{"formula": "cubic diamond (carbon)", "case": "substitutional O dopant neighboring a substitutional Al dopant (O_{C}–Al_{C}), lowest-energy configuration for each charge state", "xc": "DD-r2SCAN", "trace of the relaxation volume tensor for q = +1, EF at the VBM [Å³]": 10.6, "relaxation volume for q = +1, EF at the CBM [Å³]": 11.5, "rate of change of the formation energy with equibiaxial tensile strain in (001), charge +1, Fermi level at the top of the valence band [meV/%]": -554, "strain derivative of the defect formation energy for uniaxial stress along [110] (tensile strain positive), charge state +1, EF at the VBM, minimum over defect orientations [meV/%]": -314, "max ∂E_form/∂ε for [110] uniaxial stress, tension positive, maximum taken over orientations, charge state q = +1, εF = VBM [meV/%]": -234}
{"formula": "single H substituting for one O in amorphous In–Zn oxide of composition In:Zn = 5:1", "case": "charge +1, with H bonded to Zn at 1.89 Å, In at 1.94 Å, In at 2.06 Å, In at 2.26 Å, and 2.43 Å from the nearest O", "xc": "r2SCAN", "remark": "a learned potential made the glass; this method's wavenumbers just missed their lab check", "maximum harmonic vibrational wavenumber of H [1/cm]": 1308, "Bader charge of the hydrogen atom [e]": -0.50}
{"formula": "tantalum(V) nitride", "sg": "Cmcm, #63", "case": "interstitial B (Bᵢ)", "xc": "r2SCAN", "r_min(B–N), charge state q = +3 [Å]": 1.47}
{"formula": "nickel disilicide", "sg": "Fm-3m, #225", "case": "boron atoms randomly occupying silicon lattice sites, 9% of Si sites, equivalent to 5.8 per 100 total lattice sites", "xc": "PBEsol", "root mean square deviation (RMSD) of atomic positions from the lattice sites [Å]": 0.07, "largest principal strain against the perfect crystal at equal volume (in any cell, uncertain by up to 2 points) [%]": 1.0}
{"formula": "reaction of adsorbed Al(CH₃) with adsorbed H to form adsorbed Al and adsorbed CH₄ on Ru(0001)", "xc": "r2SCAN+rVV10//rev-vdW-DF2", "remark": "this method puts whole depositions too far uphill", "reaction energy with each species adsorbed separately [eV]": 0.83}
{"formula": "interstitial hydrogen in amorphous gallium zinc oxide (Ga:Zn = 1:1)", "case": "simulation cell of 162 atoms, sample ID 8, Fermi level at the conduction band bottom, energies vs. ½H₂", "xc": "r2SCAN", "remark": "a learned potential made the glass; not checked against measurements", "E_f at the most stable site (q = +1) [eV]": -0.69, "formation energy at the most stable site in charge state -1 (hydride only at charge -1) [eV]": 0.63, "formation energy of a hydroxyl with two nearby trapped electrons at the most stable site in charge state -1 [eV]": 0.84}
{"formula": "a-SiO₂ (4.1 OH/nm²)", "case": "band of the wag of CH2 bonded to C and N (mixed with the umbrella of CH3 bonded to C; 2 modes per cell) at the reacting site before the step O-H* + O-Hf(NEtMe)3* → (O)2Hf(NEtMe)2* + HNEtMe (earlier: Hf(NEtMe)4 binds at O-H and loses NEtMe as HNEtMe), simulation cell of 1.5 nm²", "xc": "rev-vdW-DF2", "remark": "such values missed their lab check in r2SCAN+rVV10; one small patch, and a learned potential made the glass", "intensity-weighted mean harmonic frequency [1/cm]": 1335}
{"formula": "the aqueous cleavage of the Si-F bond of Si(SiH3)3-F (a cluster model of silicon after a halogen's etch) by OH⁻", "case": "4 further explicit waters, etchant at 1 mol/L, associative path", "xc": "PBE0-D3(BJ)/SMD//B3LYP-D4", "remark": "this method missed its lab check", "ΔGRC relative to isolated reactants (T = 25 °C) [kJ/mol]": 19.7, "Gibbs energy of the addition intermediate at 25 °C measured from the isolated reactants [kJ/mol]": -14.1, "G(TS2) − G(separated reactants) for the Si–F bond-breaking step at 25 °C [kJ/mol]": 6.2, "product-complex free energy at 25 °C, referenced to the free reactants [kJ/mol]": -38.1}
{"formula": "an isolated pair of neutral B and Sn atoms", "case": "lowest electronic state found, head-on collision, by centre-of-mass energy", "xc": "scalar-relativistic MP2", "remark": "not checked against measurements", "r_min at 1000 eV [Å]": 0.3989, "r_min at 3000 eV [Å]": 0.2528}
{"formula": "amorphous In-Ga-Zn-O (In:Ga:Zn = 1:3:2)", "case": "Ga atom (bonded to 4 O; 2.75 Å from the defect) at interstitial H (charge +1; as a hydroxyl; nearest metals Ga at 2.4 Å, Zn at 2.6 Å, In at 2.6 Å, Ga at 2.7 Å and Zn at 2.9 Å)", "xc": "HSE06 on r2SCAN geometries", "remark": "such values missed their lab check; a learned potential made the glass", "C_Q(⁷¹Ga) [MHz]": 19.5}
{"formula": "gaseous Ti(CH2tBu)Cl3", "xc": "PBE0-D3(BJ)", "permanent electric dipole moment [D]": 2.45, "energy of the highest-lying occupied molecular orbital [eV]": -8.15, "theoretical HOMO/LUMO gap, ΔEH-L [eV]": 5.19, "zero-point correction [kJ/mol]": 400.0, "S⦵(298 K) [J/(mol K)]": 483, "harmonic wavenumber of the strongest infrared band [1/cm]": 498}
{"formula": "CpH adsorbed on Si-terminated CoSi2(111)", "xc": "rev-vdW-DF2", "shortest C–Co bond length between adsorbate and surface [Å]": 2.21, "shortest C–Si bond length between adsorbate and surface [Å]": 1.94, "longest C–C bond in the adsorbed species [Å]": 1.55}
{"formula": "Ta at the coincidence interface of Mo(110) with Ru(0001)", "case": "one solute atom per 1.05 nm², matched at 15:16 surface cells, rotated by 24.7°, Ru strained by 3% and 0.9%", "xc": "r2SCAN", "remark": "not checked against measurements; an idealized interface, with no sites tried inside the Ru", "lowest segregation energy, referenced to a substitutional site in bulk Mo (negative values favour segregation) [eV]": -0.12}
{"formula": "amorphous In-Ga-Zn-O (In:Ga:Zn = 5:1:3)", "case": "In atom (bonded to 6 O; 3.65 Å from the defect) at interstitial H (charge -1; as a hydroxyl; nearest metals Zn at 2.4 Å, In at 2.6 Å, Zn at 2.6 Å, In at 2.7 Å and Zn at 2.9 Å)", "xc": "HSE06 on r2SCAN geometries", "remark": "such values missed their lab check, which had only other elements; a learned potential made the glass; it may ionize in a larger cell; metals trap two of the electrons, and in HSE06 such forms are almost never as stable as charge +1; includes a lasting rearrangement of the glass", "¹¹⁵In C_Q [MHz]": -189}
{"formula": "reaction AlBr₃(a) → AlBr₂(a) + Br(a) on Al-terminated γ-TiAl(110)", "xc": "harmonic transition-state theory on r2SCAN+rVV10//rev-vdW-DF2", "remark": "the same calculation in rev-vdW-DF2 missed its lab check on barriers; the slab's lower magnetic state isn't used", "log10 of the rate constant of the forward reaction in s⁻¹ at 200 °C": 11.5, "log10 of the rate constant of the forward reaction in s⁻¹ at 300 °C": 11.7, "log10 of the rate constant of the forward reaction in s⁻¹ at 400 °C": 11.8, "log10 of the reverse rate constant in s⁻¹ at 300 °C, per site at unit coverages": 11.8, "log10 of the reactive sticking probability at 300 °C": 0.0}
{"formula": "IGZO", "sg": "P2/m, #10", "case": "interstitial H neighboring an O vacancy defect (Hᵢ–Vac_{O}), Ga and Zn arranged in rows, Cs-symmetric defect in the +1 charge state", "xc": "PBEsol at r2SCAN's lattice", "H-Ga bond distance at the defect in the 84-site cell with one k-point [Å]": 1.814}